Simulation summary

| compound | symmetry | system | theory | remark | calculated energy gap [eV] |
|---|---|---|---|---|---|
| cubic K2ReBr6 | - | +2.4% biaxial strain in the (001) plane | PBEsol | not the ground state | 0.7 |
| ordered AlP0.25As0.75 | R3m | - | HSE06 | - | 2.1 |